Calculated properties

Within r²SCAN, Nb3Si5As (C2) (on the lattice of Nb3Ge5As) is found to have an electronic density of states near the Fermi level (within about 0.2 eV) of 0.296 states/eV per atom.